According to r2SCAN+rVV10, a substitutional Rh impurity at the Cd site (Rh_Cd) in wurtzite cadmium sulphide [P6_3mc] (remark: the spin is unsure) has a number of unpaired electrons per defect of charge +2 of 1, a number of unpaired electrons per defect of charge +1 of 2, a number of unpaired electrons per defect of charge 0 of 3, a local magnetic moment on the Rh atom in charge state +2, within its PAW sphere of 0.56 μ_B, a local magnetic moment on the Rh atom in charge state +1, within its PAW sphere of 1.21 μ_B and a local magnetic moment on the Rh atom in charge state 0, within its PAW sphere of 1.92 μ_B. According to r2SCAN molecular dynamics, the C knock-on in silicon carbide (SiC) [F-43m] (bonded to 4 Si, 184-atom cell at 0 K, kicked along [-0.2 -1 -0.57], 29° from pointing at a bonded neighbour, on a line that passes 0.9 Å from the Si atom 1.6 Å ahead, one trajectory after a recoil of 35.7 eV) has a number of C lattice sites left unoccupied of 0.00, a number of Si lattice sites left unoccupied of 0.00, a number of displaced atoms remaining (interstitial, off-site or antisite) of 1, a number of atoms relocated to another lattice site of their own species of 0.00 and a final PKA displacement of 1.2 Å. According to r²SCAN, a Ti–B defect pair (Ti_Si–B_Si) in beta-silicon nitride (in its lowest form at each charge) (remark: the pair may not be bound; not checked against measurements) has a (−2/−1) defect level above the top of the valence band of 3.66 eV, a shift per unit pressure of the (-1/-2) defect level measured from the valence band edge, ET − EV of 18 meV/GPa and a pressure dependence of the (-1/-2) level depth below EC, d(EC − ET)/dP of -4 meV/GPa. At the LAK on r2SCAN geometries level, an O atom (bonded to 4 In; 3.20 Å from the defect) at an O vacancy holding one H (charge +1; as H on metal; the missing O was bonded to 4 In; nearest metals In at 2.0 Å, In at 2.1 Å, In at 2.2 Å, In at 2.9 Å and In at 3.5 Å) in In2O3 with an amorphous structure (remark: such values missed their lab check; a learned potential made the glass) shows a ¹⁷O quadrupole coupling constant (C_Q) of 2.59 MHz. At the B2GP-PLYP-D3(BJ)//ωB97X-D3(BJ) level, gaseous Mg(NHMe)(NEtMe) (name: (ethylmethylamido)(methylamido)magnesium) (remark: not checked against measurements) shows a vertical IP of 7.37 eV, an adiabatic ionization energy of 7.09 eV, an adiabatic electron affinity (AEA) of 0.27 eV and a VDE of the anion of 0.91 eV. At the PBEsol on r2SCAN geometries level, Ru in solid solution in titanium disilicide (TiSi2) [Cmcm] (rich limits set by the pure elements or spontaneous vacancies, ignoring other compounds) (remark: the same calculation in r2SCAN missed its lab check; this route is in doubt) shows a Q (V_Ti mechanism, equilibrium, Ti-rich, from the most stable site) of 10.14 eV and an equilibrium activation energy Q for diffusion via Ti vacancies in the Si-rich limit, measured from its lowest-energy site of 5.29 eV. At the r2SCAN+rVV10 level, a bilayer of GaSe-type Ga2SSe (S-Ga-Ga-Se from the bottom) on GaSe-type Ga2SSe (Se-Ga-Ga-S from the bottom) in AbbA BccB stacking (sites lettered from the bottom, anions in capitals) (remark: not checked against measurements) shows a VB maximum position w.r.t. the vacuum above the slab (at 0.14 of the Γ→K segment) of -5.848 eV, a proportion of the valence-band-edge state localised in layer 1 from the bottom of 50 %, a proportion of the valence-band-edge state localised in layer 2 from the bottom of 50 %, an energy of the conduction band bottom at M with the top-side vacuum level set to zero of -3.652 eV, a layer-resolved CBM weight (layer 1, numbered bottom to top) of 52 % and a layer-resolved CBM weight (layer 2, numbered bottom to top) of 48 %. According to r2SCAN+rVV10, the Ni adatom on freestanding monolayer 2H-MoS2 under 2% biaxial tensile strain has a q at EF = E_VBM + Eg/2 of 0.00 e. At the HSE06 on r2SCAN geometries level, a Zn atom (bonded to 4 O; 3.92 Å from the defect) at an O vacancy holding one H (charge +1; as H on metal; the missing O was bonded to 3 In; nearest metals In at 1.9 Å, In at 2.3 Å, In at 2.6 Å, Zn at 3.3 Å and Zn at 3.3 Å) in amorphous InZnO_x (In/Zn = 1/1) (remark: such values missed their lab check; a learned potential made the glass; includes a lasting rearrangement of the glass) shows a ⁶⁷Zn quadrupolar coupling constant C_Q of 35.2 MHz. According to HSE06 ΔSCF on r2SCAN geometries, Hf on La's site next to Sr on La's site in hexagonal La2O3 [P-3m1] (charge 0, on the O site with 4 La at 2.37 to 2.45 Å, atom: Sr with 7 O at 2.43 to 3.02 Å, part of the defect) (remark: such values missed their lab check, which had only other elements) has a Sr 3d core-level shift with respect to Sr_La in the -1 charge state of 0.35 eV. At the DD-RSH-CAM level, W in an interstitial position (W_i) in ordered Ga0.25Al0.75P [P-43m] (an ordered alloy) (remark: a lower state may be missing; spin-orbit coupling matters here, and is left out; less sure for a partly filled d or f shell; this method missed its lab check) shows a (+1/+2) defect level above the top of the valence band of 0.78 eV, a (+1/+2) defect level below the bottom of the conduction band of 1.68 eV, a (0/+1) defect level above the top of the valence band of 1.38 eV and a (0/+1) defect level below the bottom of the conduction band of 1.08 eV. At the PBEsol ΔSCF on r2SCAN geometries level, an O atom (bonded to 1 Hf at 1.98 Å and 3 Ta at 2.06 to 2.49 Å; 1.1 Å from the defect's centre; 1.2 Å outside the electrode's outer plane) at an N vacancy (0.3 Å outside the electrode's outer plane) in a stack of amorphous HfO2 layer between (001)-oriented TaN electrodes with an additional 4.8 oxygen atoms per square nanometre (remark: atoms' shifts narrowly missed their lab check; one small model of the interface; the stack has a lower, rebuilt form; includes a wider rearrangement of the stack; atoms move off their sites; the shift's zero is unsure by a few tenths of an eV) shows an O 1s CLS vs. the mean BE 3–5.5 Å from the metal in defect-free a-HfO2 of 0.35 eV, an O 1s ΔBE, initial-state part (ref. mean line 3–5.5 Å from the metal in defect-free a-HfO2) of 0.98 eV and a final-state component of the O 1s CLS vs. the mean line in defect-free a-HfO2 at 3–5.5 Å from the metal of -0.63 eV. According to G0W0@ωB97X-D3(BJ)//ωB97X-D3(BJ), gaseous InMe2(SMe) (name: (methanethiolato)dimethylindium) (remark: not checked against measurements) has a vertical ionization energy from occupied level 8 (counted from the HOMO, degenerate levels as one) of 19.5 eV, a vertical ionization energy from occupied level 9 (counted from the HOMO, degenerate levels as one) of 21.7 eV, a vertical ionization energy from occupied level 10 (counted from the HOMO, degenerate levels as one) of 23.7 eV, a vertical ionization energy from occupied level 11 (counted from the HOMO, degenerate levels as one) of 24.1 eV, a vertical ionization energy from occupied level 12 (counted from the HOMO, degenerate levels as one) of 24.1 eV and a vertical ionization energy from occupied level 13 (counted from the HOMO, degenerate levels as one) of 24.2 eV. At the HISS level, interstitial Cu near the interface of SiO2 on Si0.75Ge0.25(001) strained to Si (2.3 Å into the Si0.75Ge0.25 from interface 2, bonded to 1 Ge + 5 Si at charge +1) (remark: one site in one model; shallow levels aren't counted) shows a thermodynamically stable charge state for all Fermi levels in the Si0.75Ge0.25 gap of 1 e. At the r2SCAN ΔSCF on HSE06 geometries level, a Si atom (bonded to 4 O at 1.62 to 1.66 Å; 2.7 Å from the defect's centre; 4.4 Å into the amorphous SiO2 from the interface) at an O vacancy (charge +2; 6.2 Å into the amorphous SiO2 from the interface) in a stack of m-HfO2(001) on a-SiO2 (remark: atoms' shifts narrowly missed their lab check; one small model of the interface; includes a wider rearrangement of the stack; atoms move off their sites; the frozen core made Si's shifts 12% too large in test molecules; not converged with the cell's size) shows a Si 2p core-level shift relative to the same atom in the defect-free structure of 0.82 eV. According to r²SCAN, unsaturated Si bond on an Si atom bonded to one Ge, one O and one Si near the interface of HfO2/SiO2 on Si0.5Ge0.5(001) with the in-plane lattice constant of Si (0.4 Å into the Si0.5Ge0.5 from interface 4, the lower (001) face of Si0.5Ge0.5 against SiO2, total charge +1, reaction: Si-H → bare Si + H in a nearby bond) (remark: one path at one site in one model; only H's modes are counted; the same calculation in HSE06 missed its lab check) has a ΔE_ZPE‡ (forward, H) of -0.068 eV, a forward-barrier shift from zero-point motion with deuterium of -0.048 eV, a ΔZPE‡_rev (H) of -0.047 eV, a zero-point contribution to the barrier of the back reaction with deuterium of -0.033 eV, a zero-point energy contribution to ΔE of reaction, with hydrogen of -0.021 eV and a ΔZPE of reaction for D of -0.015 eV. At the r²SCAN level, a Ga atom (bonded to 4 O; 3.56 Å from the defect) at an O vacancy with one H 3.2 Å away (charge -1; as H on metal; the missing O was bonded to 3 In and 1 Ga; the metals nearest to the vacant site are Ga at 1.7 Å, In at 1.8 Å, In at 2.5 Å, Ga at 3.6 Å and Ga at 3.7 Å) in amorphous InGaO_x (In/Ga = 1/1) (remark: not checked against measurements; a learned potential made the glass; metals trap two of the electrons, and in HSE06 such forms are almost never as stable as charge +1; without the cell's charged background, about 0.2 eV higher per unit of positive charge; with the core hole its sign may differ) shows a Ga 1s binding energy shift in the initial-state approximation, relative to the Ga mean in the pristine film of -0.13 eV and a Ga 1s BE shift (initial state only, same atom, defective minus pristine) of -0.19 eV. At the RPBE level, the Cr monomer at an A step (square microfacet) on Co(0001) (remark: the same calculation in r2SCAN+rVV10 missed its lab check on barriers; functionals disagree on its spin) shows an upper-terrace diffusion barrier (hopping) of 0.092 eV, an activation energy for adatom hopping along the foot of the step of 0.272 eV, an interlayer hopping barrier Ea, upper step edge → lower terrace of 0.441 eV, an Ehrlich–Schwoebel barrier for hopping (step-descent saddle energy minus terrace saddle energy) of 0.416 eV, a descent saddle-point energy for the exchange mechanism, relative to the upper-edge adsorption site of 0.476 eV and a ΔEES for the exchange mechanism, ETS(descent) − ETS(terrace) of 0.451 eV. According to r2SCAN+rVV10, the reaction Si-CH3 + HBr → Si-Br + CH4 of one molecule with one Si-CH3 bond in amorphous SiC:H dielectric whose H atomic fraction is 42% (represented by Si40C44H60) (at one 1.87 Å bond picked for a low transition state, with the attacked Si bonded to 1 H and 3 C, and the leaving C to 3 H and 1 Si at angles of 107°, 112° and 114° to the bond) (remark: not checked against measurements; the glass is a bond-switching model) has an energy of the unreacted molecule adjacent to the bond vs. the isolated molecule and guest-free glass of 0.06 eV. According to r2SCAN ΔSCF on r2SCAN+rVV10 geometries, a surface Ti atom (bonded to 6 O; 1.5 Å below the adsorbate-free surface's top heavy atom) beside intact adsorbed MoF6 on hydroxylated anatase TiO2(001) slab with 4.7 terminally bound OH per nm² of surface (coverage 0.78 per nm²) (remark: its lab check passed, but had no case like this; the real surface's full reconstruction is left out; at best metastable, as a reacted form is lower; less sure for a transition metal in a compound) has a Ti 2p3/2 binding energy shift relative to the substrate peak of -0.03 eV, an initial-state part of BE(Ti 2p3/2) − BE(substrate Ti 2p3/2) of -0.32 eV and a final-state component of the Ti 2p3/2 CLS (referenced to the substrate line) of 0.29 eV. At the LDA + Kubo-Greenwood on PBEsol geometries level, Sb randomly substituted for Si in nickel monosilicide (NiSi) [Pnma] (12.0 per 100 lattice sites, or 24% of the Si sites, atoms at rest, averaged over directions) (remark: a cell changed shape, which a film might not allow) shows a ρ0 of 50.3 μΩ cm and a concentration-normalised residual resistivity of the defects of 4.2 μΩ cm per % of sites. At the scalar-relativistic Hartree-Fock level, an isolated neutral Ta–Hg atom pair (lowest electronic state found, head-on collision, by centre-of-mass energy) (remark: not checked against measurements; lacks spin-orbit coupling, which matters here) shows an apsis of the collision at 1 eV of 2.508 Å, an apsis of the collision at 3 eV of 2.213 Å, an apsis of the collision at 10 eV of 1.879 Å, an apsis of the collision at 30 eV of 1.575 Å and an apsis of the collision at 100 eV of 1.265 Å. According to harmonic transition-state theory on RPBE//rev-vdW-DF2, the reaction Ru(acac)2(CO)2* → Ru(acac)(CO)2* + acac* on Ru(10-15) precovered with 1.2 acac per nm² (1.69 nm² cell, acac: acetylacetonate) (remark: DFT didn't follow the whole path; may be too fast, as any rise to the separated fragments isn't counted; the reactant is unbound in this method, so this means little) has a log₁₀ of the forward rate constant kf (s⁻¹) at 200 °C of 13.0, a log₁₀ of the forward rate constant kf (s⁻¹) at 300 °C of 13.1 and a log₁₀ of the forward rate constant kf (s⁻¹) at 400 °C of 13.1. At the ωB97M-V/C-PCM//B3LYP-D4 level, the breaking of the Zr-O bond in a cluster model of ZrO2, ZrF3-OZr(OH)3, on reaction with H3PO4 in the aqueous phase (3 further explicit waters, etchant at 1 mol/L, a second alternative to the lowest path found, a path on which the metal first binds the new group) (remark: this method missed its lab check; the metal has fewer neighbors than in many solids, so may react far more easily than its film; the metal may hold too few waters; ωB97M-V's barriers on metals are below measured ones; forms with a further bridge, which can be much lower, were left out) shows a Gibbs free energy barrier at 25 °C (largest rise from the reactants or any preceding minimum) of 71.8 kJ/mol.